Simulation summary

With LAK ΔSCF on r2SCAN geometries, we obtain for an O atom (neighbours Ga at 1.90 Å (which has 4 O), In at 2.06 Å (4 O), In at 2.14 Å (6 O); 2.94 Å from the defect) at an O vacancy holding one H (charge +1; as H on metal; the missing O was bonded to 1 In, 1 Ga and 1 Zn; nearest metals Ga at 1.8 Å, In at 2.3 Å, Zn at 2.6 Å, Ga at 3.3 Å and Zn at 3.5 Å) in amorphous phase of In-Ga-Zn-O with 2:1:1 cation stoichiometry (remark: not checked against measurements; a learned potential made the glass; without the cell's charged background, about 0.2 eV higher per unit of positive charge) an O 1s core-level shift (CLS) from the mean O binding energy in the pristine film of 0.12 eV.